DFT results

formula & functional & 200 °C forward rate constant, log10(k/s⁻¹) & 300 °C forward rate constant, log10(k/s⁻¹) & 400 °C forward rate constant, log10(k/s⁻¹) & log₁₀(k_−1/s⁻¹), reverse step, per site with θ = 1 for each reacting adsorbate, T = 300 °C \\
\hline
COOH* → CO* + OH* on Ir(211) & harmonic transition-state theory on RPBE//rev-vdW-DF2 & 9.5 & 10.2 & 10.7 & -0.2 \\